Calculated properties

Bi4InS7 (space group Cm) was studied in r²SCAN+rVV10, where its computed band gap equals 0.00 eV.
Cd3Sb2O8 (space group C2/c) was studied in hybrid DFT (HSE06), where its computed band gap equals 2.23 eV.